Simulation summary

| compound | case | functional | remark | computed thin-slab bandgap (before the etch step, surface states included) [eV] | computed energy gap E_g of the thin slab with its surface states at the transition state [eV] |
|---|---|---|---|---|---|
| Si(111) with a single hydrogen atom chemisorbed on each first-layer silicon atom | etch step (*Si)3Si• + SF4(g) → (*Si)3SiF + SF3(g) (the dangling bond taking F from SF4), A_cell = 1.15 nm² | r2SCAN+rVV10 | its k-points omit Γ, so the gap may be too wide | 1.10 | 0.63 |